PBEsol ΔSCF on r2SCAN+rVV10 geometries run on clean Ir(111), surface Ir atom (bonded to 9 Ir, and to Si of the adsorbate; level with the adsorbate-free surface's top heavy atom; one of 2 alike) beside reacted SiBr4 (split into Br2Si (on Ir) and 2 × Br (on Ir)), areal coverage of 0.98 per square nanometer (remark: its lab check passed, but had no case like this; other products may be lower) finished: binding energy Eb of the iridium 4f7/2 level with respect to the Fermi energy after calibration to one experimental line = 60.41 eV, Ir 4f7/2 BE shift from the substrate signal = -0.39 eV